Q: What does r2SCAN give for the (111) face of body-centered cubic potassium (d_slab = 7.6 Å) (remark: doubtful: it includes the strain energy of another functional's geometry)?
A: The surface formation energy is 0.1 J/m^2.
Measurements on K (bcc, Im-3m) find a mean surface energy of 0.149 J/m².

Task: estimate the PET-MAD-S 1.6 (machine-learned potential) result for the (11-20) surface of BiPd (space group P63/mmc) (4.3 Å film).
Answer: surface formation energy 0.6 J/m^2

Q: What does PBEsol give for the (001) surface of rock-salt AlAs (space group Fm-3m) (13.1 Å film)?
A: The surface formation energy is 0.5 J/m^2.

Q: What does PBEsol give for the (001) face of scheelite-type zirconium silicate (d_slab = 10.5 Å)?
A: The surface formation energy is 1.1 J/m^2.

Task: estimate the MACE-MPA-0 (machine-learned potential) result for the (110) face of mercury telluride (space group F-43m) (d_slab = 11.5 Å).
Answer: surface formation energy 0.1 J/m^2

Q: What does revTPSS give for the (11-20) face of Al₄P₂AsSb (space group R3m) (d_slab = 10.1 Å) (remark: doubtful: it includes the strain energy of another functional's geometry)?
A: The surface formation energy is 0.7 J/m^2.

Q: What does optB88-vdW give for the (11-20) face of InGaS₃ (space group R3c) (d_slab = 9.5 Å) (remark: doubtful: it includes the strain energy of another functional's geometry)?
A: The surface formation energy is 0.5 J/m^2.

Task: estimate the PBEsol result for the (10-10) face of hexagonal sodium bismuthide (space group P6₃/mmc) (d_slab = 9.4 Å).
Answer: surface formation energy 0.6 J/m^2

Q: What does PBE give for the (100) face of ordered Hf₀.₅Zr₀.₅N (space group Pmmn) (d_slab = 7.9 Å) (remark: doubtful: it includes the strain energy of another functional's geometry)?
A: The surface formation energy is 2.6 J/m^2.

Q: What does PET-OMat-S (machine-learned potential) give for the (11-20) face of AlB2-type scandium diboride (d_slab = 6.3 Å)?
A: The surface formation energy is 2.8 J/m^2.

Task: estimate the MACE-MPA-0 (machine-learned potential) result for the (11-20) surface of CuInO2 (space group P3m1) (5.1 Å film).
Answer: surface formation energy 0.6 J/m^2

Task: estimate the PBEsol result for the (010) face of HfWO₄ (space group Cmmm) (d_slab = 10.4 Å).
Answer: surface formation energy 1.0 J/m^2

Q: What does PBEsol give for the (111) face of L12 Ag₃In (d_slab = 4.8 Å)?
A: The surface formation energy is 0.8 J/m^2.

Task: estimate the PET-OMAD-S (machine-learned potential) result for the (100) surface of W2MoGe2Si4 (space group Fmm2) (4.6 Å film).
Answer: surface formation energy 2.0 J/m^2

Task: estimate the r2SCAN+rVV10 result for the (100) surface of Nb2Mo3 (space group C2/m) (19.4 Å film) (remark: doubtful: it includes the strain energy of another functional's geometry).
Answer: surface formation energy 3.4 J/m^2

Q: What does PBE give for the (0001) surface of Pt2Ga3 (space group P-3m1) (15.8 Å film) (remark: doubtful: it includes the strain energy of another functional's geometry)?
A: The surface formation energy is 1.0 J/m^2.